Simulation summary

We ran r2SCAN on r2SCAN+rVV10 geometries on a surface Mo atom (bonded to 10 Mo, and to N of the adsorbate; 0.1 Å above the adsorbate-free surface's top heavy atom) beside intact adsorbed pyrrole on bare Mo(110) slab (coverage 0.89 per nm²) and found that its Bader charge of Mo (ground state) is 0.29 e and its Bader charge of Mo (with the core hole, counting its charge) is -0.15 e.